Calculated properties

With DFT-HSE06, we obtain for BiInSe [Pnma] a theoretical minimum direct energy gap of 1.27 eV, a theoretical band gap with SOC of 0.56 eV, a theoretical density of 7.00 g/cm3 and an energy relative to competing phases of -4 meV atom⁻¹.
Calculations on HgK2SnTe4 [I-42m, no. 121] with r2SCAN+rVV10 yield a theoretical minimum direct energy gap of 0.95 eV.
With DFT-HSE06, we obtain for NaSr4B3N6 [Im-3m] a theoretical minimum direct energy gap of 4.00 eV.
With DFT-r2SCAN, we obtain for La2MgIrO6 [P21/c] a theoretical minimum direct energy gap of 0.34 eV.
Calculations on Ga<sub>4</sub>SnSb<sub>2</sub>Te [I-42m, no. 121] with DFT-r2SCAN yield a theoretical minimum direct energy gap of 0.36 eV and a theoretical band gap with SOC of 0.17 eV.
Calculations on the mercury cadmium telluride Hg<sub>2</sub>CdTe<sub>3</sub> [Cc, no. 9] with DFT-HSE06 yield a theoretical minimum direct energy gap of 0.48 eV and a theoretical band gap with SOC of 0.17 eV.
With HSE06+D3, we obtain for InAsO<sub>3</sub> [Pnma, no. 62] a theoretical minimum direct energy gap of 3.57 eV, a theoretical band gap with SOC of 3.42 eV, a theoretical density of 6.50 g/cm3 and an energy relative to competing phases of 30 meV atom⁻¹.
Calculations on the lithium iron chromium oxide Li<sub>3</sub>Fe<sub>2</sub>CrO<sub>6</sub> [C2/m, no. 12] with DFT-HSE06 yield a theoretical minimum direct energy gap of 2.69 eV.